We ran HSE06 hybrid DFT on C₁₀H₁₈P₂Pb (C2/c, no. 15) and found that its calculated direct gap Eg^dir is 2.57 eV, its calculated energy gap including spin-orbit interaction is 2.42 eV and its calculated smallest same-k valence-to-conduction gap with SOC is 2.42 eV.

When dysprosium aluminate perovskite is calculated with HSE06 hybrid DFT (remark: 4f levels left out), the calculated direct gap Eg^dir is 7.46 eV.

When ferruccite (NaBF4) (Cmcm) is calculated with HSE06 hybrid DFT, the calculated direct gap Eg^dir is 10.80 eV and the calculated energy gap including spin-orbit interaction is 10.54 eV.

When C4H14Br2N2 (P21/c) is calculated with HSE06 hybrid DFT, the calculated direct gap Eg^dir is 6.23 eV and the calculated energy gap including spin-orbit interaction is 6.07 eV.